DFT results

According to rev-vdW-DF2//r2SCAN+rVV10, the reaction S(g) → S(surface) on S/Si(100), coverage 3.4 S nm⁻², adsorbed on the clean p(2×2) buckled-dimer reconstruction (simulation cell with a 1.18 nm² cross-section parallel to the surface) (remark: r2SCAN+rVV10 missed its lab check on metals; a rebuilt layer, which a real surface needn't reach) has a mean energy change of the reaction on going from zero to this coverage of -4.81 eV. At the HSE06//r2SCAN+rVV10 level, the reaction H(surface) + 1/2 Cl2(g) → Cl(surface) + 1/2 H2(g) on H-terminated Ge(110) (one H per top Ge atom) with 8.8 H per nm² replaced by Cl (simulation cell with a 1.36 nm² cross-section parallel to the surface) (remark: r2SCAN+rVV10 missed its lab check on metals) shows a mean energy change of the reaction on going from zero to this coverage of -1.21 eV. At the r2SCAN+rVV10 level, the reaction 1/2 S2(g) → S(surface) on S/4H-SiC(11-20) at 7.5 S per nm², starting from the bare surface (simulation cell with a 1.07 nm² cross-section parallel to the surface) (remark: this method missed its lab check on metals) shows a mean energy change of the reaction on going from zero to this coverage of -2.19 eV and a mean ΔE_rxn from 3.7 nm⁻² up to this coverage of -2.02 eV. At the r2SCAN+rVV10 level, the reaction O(surface) + 2 HF(g) → 2 F(surface) + H2O(g) on initially clean α-Al2O3(1-102) surface with 4.1 O atoms per nm² each replaced by 2 F (simulation cell with a 1.22 nm² cross-section parallel to the surface) (remark: not checked against measurements; a rebuilt layer, which a real surface needn't reach) shows a mean energy change of the reaction on going from zero to this coverage of -2.31 eV and a mean ΔE_rxn from 1.6 nm⁻² up to this coverage of -2.37 eV.